Simulation summary

* Fe4ScP2 (P42/mnm, No. 136): DFT (PBEsol) E_form -0.8 eV/atom
* Au5Ta (P-62m, No. 189): r2SCAN meta-GGA E_form 0.0 eV/atom
* CN (Pnnm), Ga substituting for N, 1 in 24: HSE06 hybrid DFT lattice constant a 3.918 Å, unit cell dimension b 5.347 Å, c-axis lattice parameter 2.389 Å, average distance from the dopant site to its 3 nearest neighbors 1.831 Å, change in average atomic volume 3.106 %
* Ag4LaBa3 (P4/mmm, No. 123), La_i[0] center, calculated in a cell of 32 atoms: vdW-DF-cx DOS within ~0.4 eV of EF 0.844 states/eV per atom
* Mg2Al2S2Se3 (P-3m1), sheet, 1 layer: HSE06+D3 ionization potential 5.3 eV
* Pb2MgS3 (Immm, No. 71), (100) slab, d_slab = 7.9 Å: HSE06 hybrid DFT ionization potential 5.1 eV
* Cu2Sb2S5 (C2/m, No. 12), ultrathin sheet, 2L: rVV10 calculated energy gap 0.0 eV
* ThFe2Ge2 (I4/mmm), In substituting for Ge, 1 in 10: PET-MAD-S 1.6 (machine-learned potential) substitution energy E_sub 2.0 eV
* Nb3Ti13 (Amm2, No. 38), Ta_Ti center (site 1 of 7), 1 out of 26: r2SCAN meta-GGA substitution energy E_sub 0.1 eV
* ReSTe (I-4m2, No. 119), Co_Re center, 1 out of 8: r2SCAN meta-GGA substitution energy E_sub 1.3 eV
* RhBaO6I (P312, No. 149): HSE06 hybrid DFT calculated direct band gap 3.417 eV
* HgFr2F6 (Fm-3m, No. 225), V_Fr[0] center, calculated in a cell of 36 atoms: r2SCAN+SOC (remark: doubtful: the average over energy may be far from the value at the Fermi level itself, and can even change the other way) DOS within ~0.4 eV of EF 0.635 states/eV per atom
* In4Ga2N5As (P1), neutral N vacancy (site 4 of 5), 24-atom cell, from the pure elements: r2SCAN meta-GGA defect formation energy 1.2 eV
* GaCuMn (P-62m, No. 189), (10-10) slab, d_slab = 14.1 Å: r2SCAN meta-GGA surface energy γ 1.3 J/m2
* Sn4Ni3PdSr2 (P-4m2, No. 115), V_Sr[0] center, calculated in a cell of 30 atoms: HSE06 hybrid DFT DOS within ~0.4 eV of EF 0.472 states/eV per atom
* bismuth tellurochloride (P63mc, No. 186), ultrathin sheet, 2L: HSE06@PBE (remark: doubtful) CBM depth below vacuum 3.8 eV